Simulation summary

DFT (PBE) run on Ba2AgAuBi2 (P-3m1), 2 + 2 superlattice finished: formation energy = -0.74 eV/atom
DFT (PBEsol) run on Pt2NiPdSi2 (P-4m2), 1:1 superlattice finished: density = 11.62 g/cm³, mean distance to the nearest neighbour = 2.410 Å, lattice constant a = 3.921 Å, lattice constant c = 5.681 Å, mean distance from Pd to its 4 nearest neighbours = 2.456 Å, mean distance from Ni to its 4 nearest neighbours = 2.387 Å
MACE-MPA-0 (machine-learned potential) run on Zr2Ta2C2PN (P4/mmm), 1:1 superlattice finished: formation energy = -0.83 eV/atom
HSE06@PBE run on GaSe, nanosheet, bilayer, 180° twist, Se above a hollow site finished: ionization potential = 5.84 eV